Computed values

- Cu6CrO8 (Fm-3m, No. 225): r²SCAN shear modulus 40 GPa, Young's modulus 111 GPa
- Sn3Se4 (Pbam, No. 55): r2SCAN+rVV10 shear modulus 18 GPa, Young's modulus 43 GPa